| formula | symmetry | case | theory | remark | highest zone-center phonon [cm-1] |
|---|---|---|---|---|---|
| Al$_{2}$Tl$_{2}$SSe$_{3}$ | P3m1, #156 | -3% biaxial strain parallel to (0001) | optPBE-vdW | without LO-TO splitting | 389 |